Calculated properties

LDA run on tetragonal PdO (space group P42/mmc), +3% uniaxial strain along [001], other dimensions held finished: strain energy Es = 12.77 meV per atom, stress along the uniaxial loading direction (positive for tension) = 11.04 GPa
HSE06+D3 run on cinnabar-type mercury(II) oxide, +1.6% uniaxial strain along [0001] finished: strain energy Es = 0.623 meV per atom, stress along the uniaxial loading direction (positive for tension) = 0.855 GPa
PBEsol+D3 run on SnSTe (space group I212121), -2% uniaxial strain along [100] (remark: doubtful: it relaxed to a cell whose proportions differ from the given one's by over 8%) finished: strain energy Es = 1.110 meV per atom, stress along the uniaxial loading direction (positive for tension) = -0.563 GPa
r2SCAN run on HgMg3Se3Te (space group P3m1), +2.4% biaxial strain in the (11-20) plane, other dimensions held finished: strain energy Es = 9.976 meV per atom, mean biaxial stress (tension positive) = 2.228 GPa